Calculated properties

CsTlZrCl$_{6}$ (P-31c); r²SCAN+rVV10; electric field gradient V$_{zz}$ at Cs 4.52 ×10²¹ V/m²; EFG asymmetry parameter η at the Cs site 0.00; Cs quadrupolar coupling constant C$_{Q}$ (absolute value) 0.375 MHz; maximum cesium nuclear quadrupole resonance (NQR) frequency 0.080 MHz; electric field gradient V$_{zz}$ at Tl 6.18 ×10²¹ V/m²; EFG asymmetry parameter η at the Tl site 0.00
SrNiBN (P4/nmm); r2SCAN meta-GGA; electric field gradient V$_{zz}$ at Sr 5.19 ×10²¹ V/m²; EFG asymmetry parameter η at the Sr site 0.00; Sr quadrupolar coupling constant C$_{Q}$ (absolute value) 38.3 MHz; maximum strontium nuclear quadrupole resonance (NQR) frequency 6.38 MHz; electric field gradient V$_{zz}$ at Ni 2.41 ×10²¹ V/m²; EFG asymmetry parameter η at the Ni site 0.00
Sc2Rh5B2As (P4/mbm); r2SCAN meta-GGA; electric field gradient V$_{zz}$ at Sc 2.12 ×10²¹ V/m²; EFG asymmetry parameter η at the Sc site 0.96; Sc quadrupolar coupling constant C$_{Q}$ (absolute value) 11.3 MHz; maximum scandium nuclear quadrupole resonance (NQR) frequency 2.18 MHz; electric field gradient V$_{zz}$ at B -0.54 ×10²¹ V/m²; EFG asymmetry parameter η at the B site 0.30
Rb2K2ZnBi2 (R-3m); r²SCAN+rVV10; electric field gradient V$_{zz}$ at Bi 29.1 ×10²¹ V/m²; EFG asymmetry parameter η at the Bi site 0.00; Bi quadrupolar coupling constant C$_{Q}$ (absolute value) 297 MHz; maximum bismuth nuclear quadrupole resonance (NQR) frequency 49.5 MHz
ordered Ag$_{2}$Te$_{0.5}$S$_{0.5}$ (Imma); r2SCAN meta-GGA; electric field gradient V$_{zz}$ at Te 13.3 ×10²¹ V/m²; EFG asymmetry parameter η at the Te site 0.55; electric field gradient V$_{zz}$ at S 0.64 ×10²¹ V/m²; EFG asymmetry parameter η at the S site 0.69; S quadrupolar coupling constant C$_{Q}$ (absolute value) 1.08 MHz; maximum sulfur nuclear quadrupole resonance (NQR) frequency 0.581 MHz
VO(PO4) (C2/c); r2SCAN meta-GGA; electric field gradient V$_{zz}$ at V -8.45 ×10²¹ V/m²; EFG asymmetry parameter η at the V site 0.26; V quadrupolar coupling constant C$_{Q}$ (absolute value) 10.6 MHz; maximum vanadium nuclear quadrupole resonance (NQR) frequency 2.26 MHz; electric field gradient V$_{zz}$ at P 1.42 ×10²¹ V/m²; EFG asymmetry parameter η at the P site 0.67
Sc$_{2}$Mg$_{2}$Pd (I4/mmm); r2SCAN meta-GGA; electric field gradient V$_{zz}$ at Sc 0.40 ×10²¹ V/m²; EFG asymmetry parameter η at the Sc site 0.00; Sc quadrupolar coupling constant C$_{Q}$ (absolute value) 2.14 MHz; maximum scandium nuclear quadrupole resonance (NQR) frequency 0.459 MHz; electric field gradient V$_{zz}$ at Mg 0.06 ×10²¹ V/m²; EFG asymmetry parameter η at the Mg site 0.00
BaSrTi$_{2}$OSe$_{2}$F$_{2}$ (I4mm); r2SCAN meta-GGA; electric field gradient V$_{zz}$ at O 2.29 ×10²¹ V/m²; EFG asymmetry parameter η at the O site 0.00; O quadrupolar coupling constant C$_{Q}$ (absolute value) 1.42 MHz; maximum oxygen nuclear quadrupole resonance (NQR) frequency 0.425 MHz; electric field gradient V$_{zz}$ at F -1.29 ×10²¹ V/m²; EFG asymmetry parameter η at the F site 0.20
La(H$_{2}$PO$_{2}$)$_{3}$ (P-1); r2SCAN meta-GGA; electric field gradient V$_{zz}$ at La -7.12 ×10²¹ V/m²; EFG asymmetry parameter η at the La site 0.96; La quadrupolar coupling constant C$_{Q}$ (absolute value) 35.5 MHz; maximum lanthanum nuclear quadrupole resonance (NQR) frequency 6.84 MHz
Na$_{3}$V(AsO$_{4}$)(CO$_{3}$) (P2$_{1}$/m); r²SCAN+U; electric field gradient V$_{zz}$ at As -0.80 ×10²¹ V/m²; EFG asymmetry parameter η at the As site 0.68; As quadrupolar coupling constant C$_{Q}$ (absolute value) 6.04 MHz; maximum arsenic nuclear quadrupole resonance (NQR) frequency 3.24 MHz
RbAgHgSe$_{2}$ (C2/m); r²SCAN+rVV10; electric field gradient V$_{zz}$ at Rb -3.08 ×10²¹ V/m²; EFG asymmetry parameter η at the Rb site 0.07; Rb quadrupolar coupling constant C$_{Q}$ (absolute value) 9.93 MHz; maximum rubidium nuclear quadrupole resonance (NQR) frequency 4.97 MHz; electric field gradient V$_{zz}$ at Ag 12.9 ×10²¹ V/m²; EFG asymmetry parameter η at the Ag site 0.09
Mg$_{2}$Ag$_{3}$Sn$_{2}$ (Immm); r2SCAN meta-GGA; electric field gradient V$_{zz}$ at Mg 0.40 ×10²¹ V/m²; EFG asymmetry parameter η at the Mg site 0.01; Mg quadrupolar coupling constant C$_{Q}$ (absolute value) 1.93 MHz; maximum magnesium nuclear quadrupole resonance (NQR) frequency 0.579 MHz; electric field gradient V$_{zz}$ at Sn 8.99 ×10²¹ V/m²; EFG asymmetry parameter η at the Sn site 0.37
NaCu$_{2}$TaSe$_{4}$ (P-42m); r²SCAN+rVV10; electric field gradient V$_{zz}$ at Se 9.03 ×10²¹ V/m²; EFG asymmetry parameter η at the Se site 0.56
LiTlGeF$_{6}$ (P312); r2SCAN meta-GGA; electric field gradient V$_{zz}$ at Li 0.01 ×10²¹ V/m²; EFG asymmetry parameter η at the Li site 0.00; Li quadrupolar coupling constant C$_{Q}$ (absolute value) 0.0099 MHz; maximum lithium nuclear quadrupole resonance (NQR) frequency 0.0049 MHz; electric field gradient V$_{zz}$ at Tl -8.97 ×10²¹ V/m²; EFG asymmetry parameter η at the Tl site 0.00
RhICl2 (C2/m); r²SCAN+rVV10; electric field gradient V$_{zz}$ at Cl -19.3 ×10²¹ V/m²; EFG asymmetry parameter η at the Cl site 0.40; Cl quadrupolar coupling constant C$_{Q}$ (absolute value) 38.0 MHz; maximum chlorine nuclear quadrupole resonance (NQR) frequency 19.5 MHz
Nb$_{4}$Co$_{2}$N (Fd-3m); r2SCAN meta-GGA; electric field gradient V$_{zz}$ at Co 2.52 ×10²¹ V/m²; EFG asymmetry parameter η at the Co site 0.00; Co quadrupolar coupling constant C$_{Q}$ (absolute value) 25.6 MHz; maximum cobalt nuclear quadrupole resonance (NQR) frequency 5.48 MHz; electric field gradient V$_{zz}$ at N 0.07 ×10²¹ V/m²; EFG asymmetry parameter η at the N site 0.00